Computed values

Within DFT-PBE, orthorhombic MgZn2O3 (space group Pmm2) is found to have a lattice constant a of 3.275 Å, a lattice constant b of 9.809 Å and a lattice constant c of 4.582 Å.
A (010)-oriented surface of monoclinic GeSiO4 (space group P21/c) (4.3 Å film) was studied in DFT-PBEsol, where its electron affinity equals 5.48 eV.
Within PBE+D3(BJ), a neutral Au vacancy (VAu) (site 1 of 2) in triclinic Au2BiSbTe4 (space group P1) (32-atom cell, from the pure elements) (remark: doubtful: it includes the strain energy of another functional's geometry) is found to have a formation energy of 0.49 eV.
Within DFT (r2SCAN), the (11-20) surface of AgCoO2 (space group R-3m) (8.5 Å film) is found to have an ionization potential of 4.78 eV.
hexagonal Zr4InGa (space group P-6m2) was studied in DFT-PBE, where its formation energy equals -0.34 eV per atom.
Within DFT (r2SCAN), orthorhombic In3As2P (space group Cmc21) is found to have a volume of 27.5 Å³ per atom.
Sr substituting for Ba in BaTaO3 (space group Pm-3m) (1 in 8) was studied in DFT-PBE (remark: doubtful), where its density of states within about 0.4 eV of the Fermi level equals 0.265 states/eV per atom.
Within DFT-PBEsol, a (111) film of PtFe3 (about 8 Å thick, with Pd for the outermost Pt) (remark: doubtful) is found to have a spin polarisation near the Fermi level of -67.68 %.
InSbTe3 (space group R3m) was studied in PBE+D3(BJ), where its lattice constant a equals 4.265 Å, its lattice constant c equals 29.07 Å, its density equals 6.737 g/cm³, its mean distance to the nearest neighbour equals 2.977 Å and its mean spacing of the layers equals 9.689 Å.
orthorhombic SmPtSi3 (space group Fmm2) was studied in DFT-PBE (remark: doubtful: the pseudopotential, basis or grid may have caused an error), where its net magnetic moment equals 1.12 μB per atom.
The (001) surface of Co (space group Fm-3m) (8.7 Å film) was studied in DFT-PBEsol, where its net magnetic moment equals 1.72 μB per atom.
Within r2SCAN+rVV10, a freestanding sheet of monoclinic Pt2SSe3 (space group P2/m) (1 layer) is found to have a calculated band gap of 0.36 eV.
Within r2SCAN0, a Ni-for-Ti substitution (NiTi) (site 1 of 3) in tetragonal Ba2SrTi3O9 (space group P4mm) (1 in 6) is found to have a calculated gap between filled and empty levels of 2.084 eV.
Within PET-OMat-S (machine-learned potential), trigonal Ir3NiPt2Cu3 (space group P31m) is found to have a transverse speed of sound in a polycrystal of 2.381 km/s and an elastic Debye temperature of 331.9 K.
A (100)-cut slab of SnGe (about 11 Å thick) was studied in DFT (r2SCAN), where its work function equals 4.39 eV.
CuNi3Zn4 (space group I4/mmm) was studied in DFT-PBEsol, where its density of states within about 0.4 eV of the Fermi level equals 0.375 states/eV per atom and its energy of mixing from CuZn and NiZn in the P4/mmm structure equals 2.360 meV/atom.
monoclinic PdTiMoS6 (space group Cm) was studied in r2SCAN+rVV10, where its formation energy equals -0.88 eV per atom.
A (11-20)-oriented surface of rhombohedral InAlAsSb (space group R3m) (3.9 Å film) was studied in DFT-PBEsol, where its mean distance to the nearest neighbour equals 2.527 Å, its distance between the film's outermost nuclei equals 3.496 Å and its shortest distance between two atoms equals 2.411 Å.
Within DFT (r2SCAN), a neutral Zn vacancy (site 1 of 4) in Zn4Si3GeN8 (space group P1) (32-atom cell) (remark: doubtful) is found to have a largest spin moment on one atom of 0.490 μB.
A freestanding sheet of Zr3Se2S4 was studied in HSE03, where its electron affinity equals 5.08 eV.
Within PET-OMat-S (machine-learned potential), tetragonal La4MnFe3Si4 (space group I-42m) is found to have a volume of 20.4 Å³ per atom.
Within DFT-PBE, a neutral Ba vacancy in ThCr2Si2-type BaPd2As2 (space group I4/mmm) (25-atom cell, from the pure elements) is found to have a formation energy of 3.49 eV.
Within DFT (r2SCAN), a vanadium-for-W substitution in tetragonal TiWAl6 (space group P4/mmm) (1 in 4) is found to have a density of states within about 0.4 eV of the Fermi level of 0.253 states/eV per atom.
In the lab, NaCl (Fm-3m) shows a shear modulus of 15.3 GPa (halite), a Young's modulus of 38 GPa (cubic, 293 K, polycrystal average from single-crystal data), a C11 of 49 GPa (rock salt), a C12 of 12.4 GPa (cubic, single crystal) and a C44 of 12.6 GPa (rocksalt, single crystal, adiabatic). Within DFT-PBEsol, common salt is found to have a shear modulus (Hill average) of 15.62 GPa, a Young's modulus (Hill average) of 39.27 GPa, an elastic constant C11 of 57.66 GPa, an elastic constant C12 of 11.55 GPa, an elastic constant C44 of 11.99 GPa and a highest zone-centre vibration of the computed cell of 193.7 cm⁻¹.
Within revPBE, a (010)-oriented surface of orthorhombic HfVO4 (space group Cmmm) (10.0 Å film) is found to have a calculated band gap of 0.00 eV.
In the lab, bulk SnSe2 (P-3m1) shows a band gap of 1.0 eV. Within HSEsol, a freestanding sheet of 1T-stannic selenide (space group P-3m1) (1 layer) is found to have a calculated band gap of 1.38 eV.
Within DFT-PBE, a (10-10)-oriented surface of rhombohedral Li5Bi (space group R32) (9.1 Å film) is found to have a calculated band gap of 0.00 eV.
The (010) surface of CoCuAl2 (space group Pmn21) (9.4 Å film) was studied in DFT-PBE (remark: doubtful: it includes the strain energy of another functional's geometry), where its surface energy equals 1.45 J/m².
A (010)-oriented surface of orthorhombic Y2Re2AlSb (space group Amm2) (6.3 Å film) was studied in DFT (r2SCAN), where its calculated band gap equals 0.00 eV.
Within AM05, a (010)-oriented surface of orthorhombic PtNiSi2 (space group Pmc21) (11.6 Å film) is found to have a calculated band gap of 0.00 eV.
A neutral Cu vacancy (VCu) in tetragonal Pt2CuAl (space group P4/mmm) (32-atom cell) was studied in DFT-PBE, where its density of states within about 0.4 eV of the Fermi level equals 0.273 states/eV per atom.
Within PET-MAD-S 1.6 (machine-learned potential), a (11-20)-oriented surface of rhombohedral Mg4CdSe5 (space group R3m) (4.3 Å film) is found to have a surface energy of 0.43 J/m².